First-principles data

- Hg$_{2}$ZnAu$_{6}$Pt$_{3}$ (Cmm2), +2% biaxial strain in the (100) plane: DFT (PBEsol) lowest optical phonon at the zone centre (negative if imaginary) 37.58 cm⁻¹
- Co2B (C2/m): r2SCAN meta-GGA density 8.124 g/cm³, mean distance to the nearest neighbour 1.966 Å, lattice constant a 8.034 Å, lattice constant b 2.776 Å, lattice constant c 5.758 Å, β of the conventional cell 125.0 °; vs experiment: Co2B (I4/mcm): density = 8100 kg/m³, or 8.1 g/cm³
- TaZrBa$_{2}$O$_{6}$ (Fm$\bar{3}$m): HSE06 hybrid DFT density of states within about 0.2 eV of the Fermi level 0.160 states/eV per atom
- CdRbP (P$\bar{6}$m2): HLE16 (remark: doubtful) hole mass (harmonic mean over directions) 0.270 m_e
- Sc$_{4}$AsSe$_{3}$ (Cmmm): vdW-DF2 volume 22.3 Å³/atom
- BaMgAu2Zn2 (C2/m): DFT (PBEsol) calculated band gap 0.00 eV
- HfMoSi (Fmmm): vdW-DF3-opt2 density of states within about 0.2 eV of the Fermi level 0.738 states/eV per atom
- AuCuBa$_{2}$ (R3m), on the lattice of Ba2CuZn: r2SCAN meta-GGA phonon-limited resistivity at 300 K 34.6 μΩ cm